Simulation summary

## non-crystalline In-Ga oxide of metal composition In:Ga = 2:1, In atom (bonded to 6 O; to 7 O without the defect; 3.15 Å from the defect) at interstitial H (charge -1; as a hydroxyl; nearest metals Ga at 2.4 Å, In at 2.6 Å, Ga at 2.8 Å, In at 3.0 Å and In at 3.1 Å)
r2SCAN meta-GGA results
remark: such values missed their lab check, which had only other elements; a learned potential made the glass; metals trap two of the electrons, and in HSE06 such forms are almost never as stable as charge +1
¹¹⁵In nuclear quadrupole coupling constant (C_Q): 312 MHz
EFG asymmetry parameter η: 0.34

## one Pb atom on free-standing single-layer h-BN with a tetravacancy (one N and its three neighbours) where O replaces each of the 6 rim atoms
HSE06+rVV10 on r²SCAN+rVV10 geometries results
remark: not checked against measurements; assumes that the spin changes freely
penetration barrier through the sheet from the landing site: 1.17 eV

## IrAl [Pm-3m], Ta migration by the vacancy mechanism, on Al's site, paired with a vacancy of Al
RPBE on r²SCAN geometries results
remark: not checked against measurements; activation energies built on it missed their lab check
E_m (3D): 3.57 eV
highest transition-state energy among the impurity hops, referenced to the ground-state impurity–vacancy complex: 3.57 eV

## amorphous indium gallium zinc oxide with an atomic ratio of In:Ga:Zn = 1:3:6, O atom (neighbours Ga at 1.84 Å (which has 4 O), Ga at 1.89 Å (4 O), Zn at 2.01 Å (5 O)), pristine structure from quench run 5, 1 eV line broadening, absolute energy scale set by the measured peak of ZnO
r²SCAN with half a core hole results
remark: such values missed their lab check; a learned potential made the glass
O K-edge XANES onset energy at σ = 0.25 Mb: 532.17 eV
centroid energy of the O K-edge absorption spectrum between 528 and 548 eV: 538.97 eV
oxygen K-edge absorption peak energy (1st of 2 peaks): 538.0 eV
E_peak (O K-edge XAS, 2nd of 2 peaks): 541.9 eV

## reaction CH3CH(CH3)OH* → CH3CH(CH2)OH* + H* on Ir(111) precovered with 1.9 hfac per nm², 1.61 nm² cell, hfac: hexafluoroacetylacetonate
harmonic transition-state theory on rev-vdW-DF2 results
remark: this method missed its lab check on clean surfaces' barriers; may be too fast, as any rise to the separated fragments isn't counted
log10 k_fwd (s⁻¹) at 200 °C: 7.4
log10 k_fwd (s⁻¹) at 300 °C: 8.3
log10 k_fwd (s⁻¹) at 400 °C: 9.0

## CpHf(NMe2)3/Cu(100), bare surface, intact molecule, surface coverage 0.99 nm^-2
r²SCAN+rVV10 results
surface distortion energy: 0.52 eV
E_def(adsorbate): 1.36 eV
interaction energy between the distorted adsorbate and distorted surface: -3.46 eV
E_c^nl contribution to E_ads: -1.24 eV

## bare (001) surface of monoclinic HfO2, etch step *HfBr2 + HBr(g) → *HfBr2-Br + H (on 1 O), where Br is shared with Hf (HBr splitting its H-Br bond; once the site has reacted with 2 HBr), periodic surface cell, 1.06 nm² in area
rev-vdW-DF2//r²SCAN+rVV10 results
remark: not checked against measurements; other bonds change too; the product isn't quite the equation's; the surface is metastable, as it has a lower form
energy of reaction, separated reactants to product: -1.18 eV

## gaseous BH2(SiMe3), name: (trimethylsilyl)borane
G0W0@ωB97X-D3(BJ)//ωB97X-D3(BJ) results
ionisation energy of occupied level 1, counted from the highest, degenerate levels grouped: 10.0 eV
ionisation energy of occupied level 2, counted from the highest, degenerate levels grouped: 10.9 eV
ionisation energy of occupied level 3, counted from the highest, degenerate levels grouped: 12.7 eV
ionisation energy of occupied level 4, counted from the highest, degenerate levels grouped: 13.6 eV
ionisation energy of occupied level 5, counted from the highest, degenerate levels grouped: 13.9 eV
ionisation energy of occupied level 6, counted from the highest, degenerate levels grouped: 14.4 eV

## rock-salt magnesium oxide, Al(i) diffusion, path: the lowest for long-range travel, charge +1
r2SCAN meta-GGA results
remark: not checked against measurements
lowest principal value of the migration dipole tensor, P_saddle − ⟨P_ground⟩ with the ground state averaged over its orientations (positive when it dilates the lattice): -7.2 eV
ΔP_2 (ΔP_1 ≤ ΔP_2 ≤ ΔP_3), principal values of the saddle-point elastic dipole minus the orientation-averaged ground-state dipole, positive = expansive: 0.8 eV
highest principal value of the activation elastic dipole tensor (saddle point minus orientation-averaged ground state, positive for expansion): 16.6 eV

## reaction MoH2Cp2(g) + Si2H6(g) → MoSi2(s) + 2 CpH(g) + 3 H2(g)
optB88-vdW//rev-vdW-DF2 results
remark: this method missed its lab check, putting depositions too far uphill
ΔE_elec of reaction: -1.34 eV
reaction free energy at 200 °C with each gas at 1 bar: -3.08 eV
reaction free energy at 300 °C with each gas at 1 bar: -3.44 eV
reaction free energy at 400 °C with each gas at 1 bar: -3.79 eV

## silicon carbide [F-43m, no. 216], S replacing C at a full screw dislocation, Burgers vector 1/2⟨110⟩, line along ⟨110⟩, core structure: glide set, reconstructed with a double period, one defect per 12.3 Å of line
r2SCAN meta-GGA results
remark: not checked against measurements
Fermi level above the bulk VBM at which the defect at the core changes between charge states +2 and +1: 0.90 eV
Fermi level above the bulk VBM at which the defect at the core changes between charge states +1 and 0: 1.54 eV

## Bi_4 on W(110)-(2×1)-O (0.5 ML, threefold hollow sites), lowest-energy 3D or upright configuration
r²SCAN+rVV10 results
closest Bi···Bi contact within the cluster: 2.99 Å
d_min(W_surf): 2.96 Å
Σq_Bader over the cluster atoms: 0.28 e
total Hirshfeld spin moment of the cluster: 0.0 μ_B
adhesion energy relative to the free cluster frozen in its supported geometry (positive = bound): 3.60 eV

## shorted metal-ferroelectric-metal structure of Pca2_1 HfO2(111) with Ru(0001) as top and bottom electrodes, 6 cation planes thick, hcp Ru strained to fit the film, abrupt single-domain model, polarization counted from cubic fluorite, with 1/2 O removed and 1/2 F added for each outermost cation at its top interface, at the top electrode
LDA on r²SCAN+rVV10 geometries results
remark: the same calculation in r2SCAN+rVV10 missed its lab check; includes any change in the interface's bonding
change in electron Schottky barrier height on polarization reversal (P away from minus toward the electrode): -0.31 eV

## otherwise clean InP(110) surface, reaction SH* → S* + H* (decomposition of an adsorbed fragment; the group's H moves to a surface P atom that is three or more bonds from its site, and its S atom bonds to a surface In atom that is two bonds from its site) at two bonded surface atoms (In-SH and P-H), slab model with a 1.47 nm² lateral cell
rev-vdW-DF2//r²SCAN+rVV10 results
remark: r2SCAN+rVV10 missed its lab check on barriers
activation barrier relative to the start of the reaction pathway: 0.50 eV
E_a,rev (from an intermediate): 0.07 eV

## CNH2* → CNH* + H* on the Al-terminated D0₂₃ ZrAl3(110) surface
harmonic transition-state theory on r²SCAN+rVV10//rev-vdW-DF2 results
remark: the same calculation in rev-vdW-DF2 missed its lab check on barriers
log10 k_fwd (s⁻¹) at 200 °C: 1.7
log10 k_fwd (s⁻¹) at 300 °C: 3.6
log10 k_fwd (s⁻¹) at 400 °C: 4.9
lg(k_rev/s⁻¹) at 300 °C, site-normalised, unit coverages: 3.6

## SiHCl3* → SiCl3* + H* over Si-terminated CoSi2(111) in the presence of 6.3 CH2CHCH2 per nm², slab area 1.12 × 10⁻¹⁴ cm² per cell
harmonic transition-state theory on optB88-vdW//rev-vdW-DF2 results
remark: the same calculation in rev-vdW-DF2 missed its lab check on clean surfaces' barriers; the barrier may be too high, as the path starts above the reactants' lowest state; the surface itself rearranges; the layer rearranges into a higher form than its reference, and a lower one may exist; the search may have missed a lower arrangement of the layer; the barrier may be too low, as DFT didn't follow the whole path; may be too fast, as any rise to the separated fragments isn't counted
log10 of the reactive sticking probability at 300 °C, assuming no blocking by the layer: -16.1

## SiO2(101) (α-cristobalite, 4.9 single silanols/nm²), reaction O-SiH2(NHtBu)* + NH2 → O-SiH(NHtBu)* + NH3 (hydrogen abstraction by a radical; following O-H* + SiH2(NHtBu)2 → O-SiH2(NHtBu)* + tBuNH2; the grafted Si is bonded to one O of the surface), simulation box cross-sectional area: 1.63 nm2
HSE06-D3(BJ)//r²SCAN+rVV10 with a ωB97M-V cluster correction results
remark: not checked against measurements
final-state energy with the by-product desorbed, referenced to the isolated reactants: -0.74 eV
reaction energy ΔE from non-interacting reactants to adsorbed products, desorption not included: -1.35 eV
ΔE for desorption of the volatile product: 0.61 eV

## non-crystalline In-Zn oxide of metal composition In:Zn = 1:5, O atom (bonded to 1 In and 3 Zn; 3.13 Å from the defect) at an O vacancy (charge 0; the missing O was bonded to 4 Zn; nearest metals Zn at 1.7 Å, Zn at 1.7 Å, Zn at 1.8 Å, Zn at 2.4 Å and Zn at 3.2 Å)
r2SCAN meta-GGA results
remark: such values missed their lab check; a learned potential made the glass; the sign means little, as η is near 1
oxygen-17 quadrupolar coupling C_Q: 1.85 MHz
EFG asymmetry parameter η: 0.97

## h-boron nitride, B-N pair (B(N)–N(B)), at the measured lattice, charge -1, spin 1/2, about C1 symmetry, nucleus: N with 2 B at 1.38 to 1.45 Å and 1 N at 1.42 Å, part of the defect, 2.61 Å from the atom with the most spin
r²SCAN on HSE06 geometries results
remark: this charge is never the stable one
¹⁴N NQCC: 5.53 MHz
∫(ρ↑ − ρ↓) dV over the atom's Voronoi cell: 0.038 electrons

## zinc-blende gallium arsenide, Pt at an interstitial site, charge +1, spin 1/2, about C1 symmetry, nucleus: As with 1 Pt at 2.36 Å and 3 Ga at 2.44 to 2.75 Å, with the most spin
HSE06 hybrid DFT results
remark: the isotropic part lacks core polarization; in a test radical the isotropic part was over 25% off the all-electron value
Fermi contact hyperfine constant of ⁷⁵As: 54.8 MHz
⁷⁵As anisotropic HFCC (A∥ − A_iso)/2: 145 MHz

## amorphous InGaZnO4 with 6.9 OH per nm², reaction O-H* + InEt3 → O-InEt2* + C2H6 (first ligand exchange), 1.16 nm² cell
r²SCAN+rVV10 results
remark: one patch of a glass that a learned potential made
change in zero-point energy from the adsorbed initial state to the transition state: -0.12 eV
zero-point energy correction to the transition-state energy relative to the separated reactants: -0.11 eV
ZPE correction to E_ads (before reaction): 0.00 eV
ZPE correction to the reaction energy from separated reactants to separated products: 0.03 eV

## silicon-I, Zn-H pair (Zn(Si)–H(i)), most stable geometry for each charge state
DD-r²SCAN results
lowest eigenvalue of the elastic dipole tensor in charge state -1, with the Fermi level at the VBM (positive for lattice expansion): 4.5 eV
median eigenvalue of P_ij for q = -1 and E_F = E_v (positive = lattice expansion): 5.8 eV
maximum eigenvalue of the elastic dipole tensor P_ij for q = -1 and E_F = E_VBM (positive = expansive): 6.8 eV

## gaseous SnF(NH2), name: amidofluorotin
binary-encounter-Bethe (BEB) theory on Hartree-Fock orbitals with an ωB97M-V threshold results
remark: not checked against measurements
Maxwellian-averaged ionization rate coefficient at an electron temperature of 2 eV: 2.6e-16 m³/s
Maxwellian-averaged ionization rate coefficient at an electron temperature of 3 eV: 1.9e-15 m³/s

## beta-gallium(III) oxide [C2/m, no. 12], Li-Zr pair (Li(Ga)–Zr(Ga)), charge +1, spin 1, on the Ga site with 4 O at a mean 1.84 Å and the Ga site with 6 O at a mean 2.00 Å, about C1 symmetry, nucleus: Ga with 4 O at 1.81 to 1.89 Å, 3.54 Å from the atom with the most spin
r²SCAN on HSE06 geometries results
∫(ρ↑ − ρ↓) dV over the atom's Voronoi cell: -0.007 electrons

## heavily zinc-doped 3C-SiC (F-43m, doping concentration 1.5×10²¹ cm⁻³, 3.12% Si-site substitution), without spin-orbit coupling, periodic arrangement of neutral dopant atoms, undoped bulk r2SCAN cell dimensions
HSE06 on r²SCAN geometries results
remark: not checked against measurements; its carriers are neither clearly free nor bound
total magnetic moment per dopant: 2 μ_B
magnetisation projected onto the Zn atom: 0.17 μ_B
moment carried by the atoms neighbouring zinc: 0.69 μ_B

## P-substituted ZnO (P63mc, Zn-site dopant fraction 1.39%, dopant density 5.9×10²⁰ cm⁻³), periodic doping, neutral charge state, lattice vectors held at pristine r2SCAN values, 3m symmetry at the dopant, SOC off
TASK on r²SCAN geometries results
remark: the same calculation in HSE06 missed its lab check; the Fermi level is uncertain
height of the Fermi level above the valence band top: 3.306 eV
increase in the optical absorption threshold energy: 1.424 eV

## β-Si3N4(0001) with 6.0 NH2 and 6.0 NH per nm², band of the bend of NH bonded to Hf and Si (one mode per cell) at the reacting site before the step N-Hf(NH2)(NEtMe)2* + NH3 → N-Hf(NH2)2(NEtMe)* + HNEtMe (earlier: Hf(NEtMe)4 binds at N-H and loses NEtMe as HNEtMe, then NH3 replaces the grafted group's NEtMe with NH2, releasing HNEtMe), 1.5 nm² cell
DFT (PBEsol) results
remark: not checked against measurements
out-of-plane IR intensity per cell: 110 km/mol

## silicon nitride wet-etch step in which aqueous HF with HCl breaks the Si-N bond of the model cluster Si(NH2)2(OH)-N(SiH3)2, 3 extra explicit H2O, [preassociated etchant] = 1 M, associative mechanism
ωB97M-V/C-PCM//B3LYP-D4 results
remark: this method missed its lab check
Gibbs free energy of association of the separated reactants into the reactant complex at 25 °C: -33.2 kJ/mol
ΔG at 25 °C from the separated reactants to the first transition state (Si–F bond formation with hydrogen transfer): -9.2 kJ/mol
Gibbs free energy of the first intermediate (adduct) relative to the separated reactants at 25 °C: -42.0 kJ/mol
relative Gibbs energy of the adduct INT2 (25 °C, separated reactants as zero): -103.5 kJ/mol
ΔG(TS3, Si–O formation) vs. separated reactants at 25 °C: -92.7 kJ/mol
free energy of adduct intermediate IM3 with respect to the isolated reactants at 25 °C: -109.7 kJ/mol

## adsorbate-free RuO2(110), ordered monolayer of the alcohol C4H10O (R-OH → RO* + H*, R = butyl, H* on a surface anion)
r²SCAN+rVV10 on rev-vdW-DF2 geometries results
remark: not checked against measurements; r2SCAN+rVV10's magnetism here may be an artefact; a small difference, which magnifies errors; at one density or more, without spin, though the layer may be magnetic
reaction energy ΔE_r per molecule inserted into the monolayer (from 2.55 to 3.40 molecules/nm², negative if downhill): -1.1 eV

## B4 zinc oxide, Ag-Zn pair (Ag(Zn)–Zn(i)), most stable geometry for each charge state
DD-r²SCAN results
remark: not checked against measurements
lowest eigenvalue of the elastic dipole tensor in charge state +1, with the Fermi level at the VBM (positive for lattice expansion): 17.2 eV
median eigenvalue of P_ij for q = +1 and E_F = E_v (positive = lattice expansion): 17.7 eV
maximum eigenvalue of the elastic dipole tensor P_ij for q = +1 and E_F = E_VBM (positive = expansive): 19.1 eV

## reaction Ti(CH3CH(CH3)O)3* → Ti(CH3CH(CH3)O)2* + CH3CH(CH3)O* on Si/Ti-terminated C54-TiSi2(131) (axes a < b < c)
r²SCAN+rVV10//rev-vdW-DF2 results
remark: this method puts whole depositions too far uphill
ΔE_rxn (species adsorbed separately): 0.28 eV

## Pbcn ZrO2 (100) slab in vacuum (6 cation layers), reference cell for hkl: 5.0 × 5.6 × 5.2 Å, adsorbate loading per face: 2 H2O per 29 Å²
r²SCAN+rVV10 results
remark: not checked against measurements; the Pbcn crystal isn't quite a minimum; the bare film is only metastable; sensitive to the arrangement of H
change in ionization potential relative to the bare film (from the bulk VBM, averaged over both surfaces): -1.66 eV